Simulation summary

## YSi3 in I4/mmm
TM results
remark: doubtful: it includes the strain energy of another functional's geometry
formation energy: -0.5 eV/atom

## Ca$_2$TaO$_4$ in I4/mmm, No. 139
TM results
volume: 14 Å³/atom

## SrCa$_2$PbTe$_4$ in P2/m, No. 10
HSE12s results
theoretical band gap: 2.6 eV

## TiPdAu in I4mm, No. 107
SOGGA results
bulk modulus: 192 GPa

## GaAl4N5 in I-4, +3% uniaxial strain along [110]
GW (G0W0@r2SCAN) results
theoretical band gap: 4.6 eV

## Nb$_4$CuTe$_8$ in F$\bar{4}$3m, No. 216
PBEsol results
density of states within about 0.4 eV of the Fermi level: 0.795 states/eV per atom
shear modulus (Hill average): 23.94 GPa
Young's modulus (Hill average): 64.44 GPa
elastic constant C11: 100.1 GPa
elastic constant C12: 54.56 GPa
elastic constant C44: 24.75 GPa

## NaInAs in C2/m, No. 12
PBEsol results
volume: 25 Å³/atom

## GeSiO4 in Fdd2, +3% uniaxial strain along [001], other dimensions held
vdW-DF-cx results
theoretical band gap: 3.8 eV

## NiPt$_6$In in P4/mmm, No. 123
PBEsol results
volume: 15 Å³/atom

## Ta5In11 in P4mm
MACE-MPA-0 (machine-learned potential) results
elastic constant C11: 137.5 GPa
elastic constant C12: 124.9 GPa
elastic constant C13: 80.95 GPa
elastic constant C33: 128.4 GPa
elastic constant C44: -29.08 GPa

## MnBeSe$_2$ in I$\bar{4}$2d, No. 122
PET-OMat-S (machine-learned potential) results
remark: not the ground state
bulk modulus: 62 GPa

## baddeleyite-type TiO2 in P21/c, +1% uniaxial strain along [010]
HSE06 results
theoretical smallest direct gap: 3.972 eV
hole mass (harmonic mean over directions): 1.006 m_e
energy relative to the unstrained cell: 0.824 meV/atom
uniaxial stress, positive in tension: 3.146 GPa
experiment: unstrained TiO2 (anatase, I41/amd): smallest direct gap 3.5 eV, hole mass 0.8 m_e

## LaPtGe$_2$Si in I4mm, No. 107
r²SCAN results
volume: 20 Å³/atom

## Pb$_5$HgS$_6$ in C2/m, No. 12, -0.8% biaxial strain in the (001) plane
PET-MAD-S 1.6 (machine-learned potential) results
energy relative to the unstrained cell: 0.780 meV/atom
mean in-plane stress, positive in tension: -0.610 GPa

## ErSeBr in Pmmn, No. 59
r2SCAN+D3(BJ) results
remark: not the ground state
formation energy: -2.4 eV/atom

## W2MoSe6 in P-6m2, +1.5% biaxial strain in the (0001) plane
r2SCAN+D3(BJ) results
volume: 22 Å³/atom